Calculations on NbW₄ (C2/m) with DFT (LDA) yield a theoretical band gap Eg of 0.00 eV. Calculations on a neutral lanthanum-site vacancy (next to 2 As, 1 Ge and 3 Te) in La₆Ge₂AsTe₃ (P-1) (36-atom cell) with DFT-PBEsol (remark: doubtful: the average over energy may be far from the value at the Fermi level itself, and can even change the other way) yield a near-Fermi-level density of states (DOS, window half-width ≈ 0.4 eV) of 0.394 states/eV per atom.